* triclinic GaSe$_2$ (P1, triclinic), $\mathrm{Br_{Se}}$, at (0.5, 0.89, 0.24), Wyckoff 1a: r²SCAN+rVV10 with HSE06 band edges ZPL energy for electron capture by the 0 charge state 0.86 eV, Franck-Condon shift d$_{FC}$ for capture of an electron by a center of charge 0 0.98 eV, average vibrational quantum for electron capture by a centre of charge 0 9 meV, HR factor S, lower limit (e⁻ capture, charge state 0) 105.0, classical electron capture barrier for charge state 0 0.00 eV